Q: What does r2SCAN give for one carbon atom introduced into the amorphous Ta36Si14N50 structure (in one cell, at the most stable site, with nearby atoms Si 1.91, Ta 2.08, Ta 2.15, Ta 2.28 Å away) (remark: a most stable site has a host atom moved to another place, and a lower one may have been missed; a learned potential made the glass)?
A: The carbon vibrational wavenumber in the fixed host (lowest of three modes) is 353 cm-1, the median of the three carbon vibration frequencies in the frozen-host approximation is 632 cm-1 and the highest of the three C vibrational frequencies with host atoms fixed is 712 cm-1.